When a tantalum interstitial in corundum-type Ga2O3 is calculated with DD-RSH-CAM (remark: a lower state may be missing; spin-orbit coupling matters here, and is left out; less sure for a partly filled d or f shell; the host's gap may be too wide; this method missed its lab check), the (+3/+2) defect level above the top of the valence band is 5.67 eV and the (+3/+2) defect level below the bottom of the conduction band is 0.23 eV.